Task: estimate the r2SCAN result for Hf3Si2 (P4/mbm).
Answer: maximum phonon frequency 418 1/cm, phonon band center 206 1/cm, Debye temp. (from avg. phonon frequency) 395 K, largest phonon band gap 141 1/cm, energy of zero-point lattice vibrations 38.3 meV per atom and constant-volume specific heat capacity at 298 K 0.191 kJ/(kg K)

Task: estimate the r2SCAN result for Ca2Ga2SiO8H2 (I-42m).
Answer: CBM shift per unit temperature at 300 K excluding lattice expansion -0.41 meV/K, CBM ZPR (fixed lattice) -225 meV and fixed-lattice ΔE_CBM(300 K) -293 meV

Q: What does HSE06 with spin–orbit coupling give for YMgTl (P-62m)?
A: The undoped electrical conductivity over relaxation time along the a axis at 300 K is 21 ×10¹⁸ per Ω m s, the undoped electrical conductivity over relaxation time along the a axis at 600 K is 22 ×10¹⁸ per Ω m s, the undoped electrical conductivity over relaxation time along the a axis at 900 K is 24 ×10¹⁸ per Ω m s, the intrinsic c-axis conductivity per unit relaxation time (σc/τ) at T = 300 K is 54 ×10¹⁸ per Ω m s, the intrinsic c-axis conductivity per unit relaxation time (σc/τ) at T = 600 K is 57 ×10¹⁸ per Ω m s and the intrinsic c-axis conductivity per unit relaxation time (σc/τ) at T = 900 K is 63 ×10¹⁸ per Ω m s.

Task: estimate the r2SCAN result for ZnBeSi2P4 (I-4) (remark: signs depend on the cell's orientation).
Answer: d14 (SHG) -35.1 pm/V and d31 (SHG) -1.63 pm/V

Q: What does r2SCAN give for alpha-silicon nitride?
A: The electron Fröhlich coupling constant is 1.15, the electron polaron binding energy Ep is 140 meV, the m*_pol (electron) is 1.0 m0 and the mean energy of the longitudinal polar phonons is 120 meV.

Q: What does r2SCAN+rVV10 give for TcCl3 (R-3m)?
A: The average on-site IFC (Tc) is 343 N/m and the average on-site IFC (Cl) is 112 N/m.

Q: What does r2SCAN give for Na6WP4 (P63mc)?
A: The mean energy of the longitudinal polar phonons is 32 meV.

Task: estimate the r2SCAN result for FeB2 (Pnma) (remark: without LO-TO splitting).
Answer: top zone-centre optical mode 947 1/cm

Q: What does r2SCAN give for BiScIrO6 (P-31c) (at 300 K)?
A: The lattice thermal conductivity along the a axis is 2.4 W m⁻¹ K⁻¹, the κ_lat (b axis) is 2.4 W m⁻¹ K⁻¹ and the lattice thermal conductivity along the c axis is 2.3 W m⁻¹ K⁻¹.

Task: estimate the r2SCAN result for RhCr3 (Pm-3n).
Answer: average on-site IFC (Cr) 129 N/m and average on-site IFC (Rh) 158 N/m

Task: estimate the r2SCAN with spin–orbit coupling result for p-type transport in monazite-type calcium selenate (P21/c) (remark: The holes are so heavy that they may hop rather than move in bands, which the calculation assumes).
Answer: (S²σ/τ)_max at T = 300 K 8.3 ×10¹⁰ W/(m K² s), (S²σ/τ)_max at T = 600 K 11 ×10¹⁰ W/(m K² s) and (S²σ/τ)_max at T = 900 K 11 ×10¹⁰ W/(m K² s)

Q: What does r2SCAN give for CrNdOSe2 (C2/m)?
A: The Cr–O nearest-neighbor distance is 1.99 Å, the Nd–O nearest-neighbor distance is 2.36 Å and the Cr–Se nearest-neighbor distance is 2.54 Å.